Simulation summary

[r2SCAN meta-GGA] TlHP2O7 [P2_1/c, #14]: mh* along b = 4.1 mₑ, hole effective mass mh* at 4° from the (001) normal = 11 mₑ, mh at 4° to [100] = 41 mₑ
[r2SCAN meta-GGA] Zr4SnGeC2 [P-6m2]: shear modulus G = 92.2 GPa, Young's modulus E = 228 GPa, Poisson's ratio = 0.24, crystal density = 6.96 g cm⁻³, bulk modulus of elasticity = 145 GPa, elastic anisotropy index Aᵁ = 0.05
[r2SCAN+rVV10] Mg(XeF2)2(AsF6)2 [Pbam, #55]: ratio of bulk modulus to shear modulus = 1.78, longitudinal wave velocity = 2.74 km/s, transverse speed of sound = 1.56 km/s, vm = 1.73 km/s, Debye temperature = 205 K, amorphous limit of the lattice thermal conductivity = 0.52 W/(m·K)
[r2SCAN meta-GGA] RbV5S8 [Cm, #8]: spin splitting between the valence band edges = 0.13 eV, energy of the other spin channel's band edge above the conduction band minimum = 0.23 eV
[r2SCAN meta-GGA] ScCrNi4 [F-43m, #216]: Vzz(Sc) = 0.00 ×10²¹ V/m², Vzz(Cr) = 0.00 ×10²¹ V/m², Vzz(Ni) = -0.45 ×10²¹ V/m², η of the EFG at Ni = 0.00, magnitude of the Ni quadrupole coupling constant = 1.77 MHz, highest nuclear quadrupole resonance frequency of nickel = 0.883 MHz
[r2SCAN meta-GGA] K2Al2O(OH)6 [Aea2, #41]: Vzz(K) = -1.87 ×10²¹ V/m², η of the EFG at K = 0.83, magnitude of the K quadrupole coupling constant = 2.73 MHz, highest nuclear quadrupole resonance frequency of potassium = 1.51 MHz, Vzz(Al) = -1.15 ×10²¹ V/m², η of the EFG at Al = 0.51
[r2SCAN meta-GGA] LaGaAl [C2/m, #12]: enthalpy of formation = -0.6 eV atom⁻¹
[r2SCAN meta-GGA] Ba4Pd2Ag [Cm, #8]: bulk resistivity times mean free path along the axis where the product is largest = 68.3 ×10⁻¹⁶ Ω m²